| Formula | Case | Theory | Remark | Result |
|---|---|---|---|---|
| gas-phase electron-impact dissociative ionization e + CF3COF → CF3CO⁺ + F + 2e | parent molecule: trifluoroacetyl fluoride | PBE0-D3(BJ)//ωB97X-D3(BJ) | - | minimum energy thermochemically required for the reaction at 0 K 13.74 eV |
| pseudomorphic nickel on osmium (0001) | - | rev-vdW-DF2 | the same calculation in r2SCAN+rVV10 missed its lab check on wetting | incremental formation energy per atom of layer 1 vs. unstrained bulk metal (negative values indicate wetting) -0.18 eV; formation energy per atom of monolayer 2 relative to the unstrained bulk metal 0.23 eV; formation energy per atom of monolayer 3 relative to the unstrained bulk metal 0.24 eV; surface energy change Δγ at 1 ML, with the film metal referenced to its bulk -0.44 J/m²; E_buried − E_overlayer per film atom, for the first monolayer under the top substrate layer 0.68 eV |